We ran LAK on r2SCAN geometries on an O atom (bonded to 1 Ga and 3 Zn; 3.01 Å from the defect) at an O vacancy with one H 2.1 Å away (charge -1; as H on metal; the missing O was bonded to 1 In, 1 Ga and 1 Zn; the metals nearest to the vacant site are Zn at 1.5 Å, Ga at 1.6 Å, In at 2.4 Å, Ga at 3.1 Å and Zn at 3.3 Å) in amorphous In-Ga-Zn oxide (In:Ga:Zn = 1:3:2) (remark: such values missed their lab check; a learned potential made the glass; the structure isn't a minimum in HSE06; metals trap two of the electrons, and in HSE06 such forms are almost never as stable as charge +1) and found that its quadrupole coupling C_Q of ¹⁷O is -3.35 MHz.
When BAs (F-43m) with 6.25% of the B atoms replaced by Si (2.3×10²¹ cm⁻³) (without spin-orbit coupling, periodic arrangement of neutral dopant atoms, undoped bulk r2SCAN cell dimensions) is calculated with HSE06 on r2SCAN geometries (remark: this method missed its lab check; the Fermi level is uncertain), the Fermi level above the valence band edge is 2.113 eV.
When the reaction Mo((CH3)3CN)2(N(CH3)2)2* → Mo((CH3)3CN)(N(CH3)2)2* + (CH3)3CN* on Mo(321) precovered with 3.0 N(CH3)2 per nm² (slab area 1.67 × 10⁻¹⁴ cm² per cell) is calculated with harmonic transition-state theory on rev-vdW-DF2 (remark: this method missed its lab check on clean surfaces' barriers; the program warned about an electronic state; an adsorbed state may be short-lived; the saddle has no imaginary mode on a rigid slab; may be too fast, as any rise to the separated fragments isn't counted), the log10 of the forward rate constant in s⁻¹ (200 °C) is -8.4, the log10 of the forward rate constant in s⁻¹ (300 °C) is -6.1 and the log10 of the forward rate constant in s⁻¹ (400 °C) is -4.5.
When a surface O atom (bonded to H and 3 La; donating an H bond to Cl; 0.4 Å above the adsorbate-free surface's top heavy atom) beside reacted HCl (split into Cl (on La) and H (on O)) on hexagonal La$_2$O$_3$ with a bare (0001) surface (adsorbate coverage of 0.83 per nm²) is calculated with PBEsol ΔSCF on r2SCAN+rVV10 geometries (remark: its lab check passed, but had no case like this; other products may be lower; a little less sure, as it converged slowly), the core-level O 1s binding energy (from the vacuum level of the adsorbate-free surface, calibrated to one measured line) is 535.72 eV.